Calculated properties

compound & system & method & remark & Fermi contact term for ¹¹⁵In [MHz] & ¹¹⁵In hyperfine coupling tensor principal component (smallest in magnitude) [MHz] & principal hyperfine parameter A$_{ii}$ of ¹¹⁵In (second largest in magnitude) [MHz] & A$_{max}$(¹¹⁵In) (hyperfine principal value of largest magnitude) [MHz] \\
\hline
low-density amorphous structure of InGaZnO$_4$ at 5.53 grams per cubic centimetre & In atom (neighbours O at 2.03, 2.10, 2.12, 2.15 and 2.21 Å; nearest metal Ga at 2.91 Å; 3.0 Å from the defect) at an O vacancy (charge +1; the missing O was bonded to 3 In and 1 Ga; nearest metals Ga at 2.2 Å, In at 2.3 Å, In at 2.4 Å, In at 2.8 Å and In at 3.0 Å) & HSE06 on r²SCAN geometries & not checked against measurements; a learned potential made the glass; this method's Ga and In couplings were 30 to 70% too small in two measured radicals; the isotropic part lacks core polarization; this form is never the stable one in HSE06 & -25.4 & -25.1 & -25.3 & -25.9 \\